crystal  symmetry  theory  result  measured
SiC  P42/mnm  HSE06 hybrid DFT  theoretical direct gap Eg^dir 3.83 eV; calculated density 3.11 g/cm³  SiC (3C, F-43m): smallest direct gap = 6.0 eV (298 K); SiC (α, P63mc): density = 3190 kg/m³, or 3.19 g/cm³ (ceramic)
SrCdZnSb₂  P3m1, trigonal  r2SCAN meta-GGA  theoretical direct gap Eg^dir 0.08 eV  -
CuGaGe2P4  I-4  HSE06 hybrid DFT  theoretical direct gap Eg^dir 1.63 eV  -
(ClF₂)(PF₆)  P1̄, triclinic  HSE06 hybrid DFT  theoretical direct gap Eg^dir 5.51 eV  -